Simulation summary

When Hf2ZrVSe8 in P2/m is calculated with rVV10, the mean density of states in a window of roughly ±0.4 eV centred on EF is 0.359 states/eV per atom, the spin polarisation near the Fermi level is 62.87 % and the maximum spin magnetic moment on a single atom is 1.340 μB.

When a substitutional Ag impurity at the Cu site (Ag(Cu)) in Ca2CuN2 in I4/mmm (1 in 9) is calculated with DFT (r2SCAN), the mean density of states in a window of roughly ±0.4 eV centred on EF is 0.595 states/eV per atom.

When Rh3Co7 in P-6m2 is calculated with AM05, the mean density of states in a window of roughly ±0.4 eV centred on EF is 1.193 states/eV per atom, the spin polarisation near the Fermi level is -16.66 % and the maximum spin magnetic moment on a single atom is 1.747 μB.

We ran HSE03 on Sr5Ge2Si in I4/mcm and found that its mean density of states in a window of roughly ±0.4 eV centred on EF is 0.390 states/eV per atom.

When neutral Al on the Pt site (Al(Pt)) in CaPtPdAl2 in P4/nmm (40-atom cell) is calculated with hybrid DFT (HSE06), the mean density of states in a window of roughly ±0.4 eV centred on EF is 0.384 states/eV per atom.

We ran HSE06+D3(BJ) on a substitutional Bi impurity at the Sn site (Bi(Sn)) (site 1 of 3) in Sn3PtS5Te3 in Cm (1 in 6) and found that its mean density of states in a window of roughly ±0.4 eV centred on EF is 0.154 states/eV per atom.

When a substitutional Ge impurity at the Al site (Ge(Al)) (site 2 of 5) in ordered In1.5Al2.5N3P in P3m1 (1 in 15) is calculated with hybrid DFT (HSE06), the mean density of states in a window of roughly ±0.4 eV centred on EF is 0.057 states/eV per atom.

When La6CoTe2 in P31m is calculated with DFT-PBEsol, the mean density of states in a window of roughly ±0.4 eV centred on EF is 1.023 states/eV per atom.

When the neutral Sb vacancy (V(Sb)) (site 2 of 3) in La2Pd3AuSb4 in P-4m2 (30-atom cell) is calculated with DFT-PBEsol, the mean density of states in a window of roughly ±0.4 eV centred on EF is 0.402 states/eV per atom.

When a substitutional Hg impurity at the Al site (Hg(Al)) (site 2 of 6) in CoNi3Cu2Al6 in P4mm (16.7% Hg) is calculated with DFT-PBEsol, the mean density of states in a window of roughly ±0.4 eV centred on EF is 0.380 states/eV per atom, the spin polarisation near the Fermi level is 2.98 %, the total magnetic moment per cell is 0.285 μB and the maximum spin magnetic moment on a single atom is 0.316 μB.

We ran BEEF-vdW on Hf substituting for Ca in CaCo5 in P6/mmm (1 in 6) and found that its mean density of states in a window of roughly ±0.4 eV centred on EF is 1.344 states/eV per atom, its spin polarisation near the Fermi level is -76.58 %, its total magnetic moment per cell is 45.51 μB and its maximum spin magnetic moment on a single atom is 1.681 μB.

When the neutral Co vacancy (V(Co)) in CoFe in P-6m2 (36-atom cell) is calculated with BEEF-vdW, the mean density of states in a window of roughly ±0.4 eV centred on EF is 1.284 states/eV per atom, the spin polarisation near the Fermi level is -62.65 %, the total magnetic moment per cell is 74.8 μB and the maximum spin magnetic moment on a single atom is 2.558 μB.